Simulation summary

Zr5SnGe2 (space group Fmmm, orthorhombic); GGA-PBEsol; near-Fermi-level density of states (DOS, window half-width ≈ 0.4 eV): 0.944 states/eV per atom
Hf2TiTaN (space group P4/mmm, tetragonal), neutral hafnium vacancy defect, calculated in a cell of 40 atoms; HISS; near-Fermi-level density of states (DOS, window half-width ≈ 0.4 eV): 0.502 states/eV per atom
Cu2Sb-type MnAlGe (space group P4/nmm, tetragonal), bismuth-for-germanium substitution, 1 out of 8; vdW-DF-cx; near-Fermi-level density of states (DOS, window half-width ≈ 0.4 eV): 0.548 states/eV per atom; spin polarisation near the Fermi level: -9.15 %; total spin magnetic moment of the cell: 17.53 μ_B; largest atomic spin magnetic moment: 2.321 μ_B
Cr2TiZr2N5 (space group R3m), neutral Cr vacancy (site 1 of 2), 40-atom cell; GGA-PBEsol (remark: not the ground state); near-Fermi-level density of states (DOS, window half-width ≈ 0.4 eV): 0.308 states/eV per atom; spin polarisation near the Fermi level: -22.30 %; total spin magnetic moment of the cell: 12.75 μ_B; largest atomic spin magnetic moment: 1.977 μ_B
alpha-MoB2; GGA-PBEsol; near-Fermi-level density of states (DOS, window half-width ≈ 0.4 eV): 0.492 states/eV per atom
V3Te2 (space group I4/mmm, tetragonal), phosphorus-for-tellurium substitution, 1 out of 10; r²SCAN; near-Fermi-level density of states (DOS, window half-width ≈ 0.4 eV): 0.710 states/eV per atom
Mg5YPt (space group Cmcm, orthorhombic), zinc-for-platinum substitution, 1 out of 6; SOGGA11; near-Fermi-level density of states (DOS, window half-width ≈ 0.4 eV): 0.493 states/eV per atom
TiNb2V3N6 (space group P1); GGA-PBEsol; near-Fermi-level density of states (DOS, window half-width ≈ 0.4 eV): 0.577 states/eV per atom